Simulation summary

[rev-vdW-DF2] 4-layer stack of H-MoTe2 in AbA BcB AbA BcB stacking, sites lettered from the bottom, anions in capitals, doped by two symmetric gates, carriers at 300 K, atoms held fixed (remark: not checked against measurements): carrier density in layer 3 from the bottom normalized to the total of 1×10¹³ electrons/cm² = 0.38, carrier density in layer 4 from the bottom normalized to the total of 1×10¹³ electrons/cm² = 0.15, carrier density in layer 1 from the bottom normalized to the total of 3×10¹³ electrons/cm² = 0.24, carrier density in layer 2 from the bottom normalized to the total of 3×10¹³ electrons/cm² = 0.25, carrier density in layer 3 from the bottom normalized to the total of 3×10¹³ electrons/cm² = 0.32, carrier density in layer 4 from the bottom normalized to the total of 3×10¹³ electrons/cm² = 0.18